First-principles data

PBEsol ΔSCF on r2SCAN geometries gives the C–B complex (CN–BN) in h-boron nitride (P6$_{3}$/mmc) (at the measured lattice, charge -1, atom: B with 3 B at 1.57 to 1.60 Å, part of the defect) (remark: such values missed their lab check, which had only other elements) a change in boron 1s binding energy from its perfect-crystal value of -5.15 eV.